[revTPSS] Mn7SiO12 in I41/acd (remark: in its own antiferromagnetic order): total magnetic moment per atom = 0.00 μ_B/atom
[r2SCAN+D4] Pd2HfGa in Fm-3m: total magnetic moment per atom = 0.00 μ_B/atom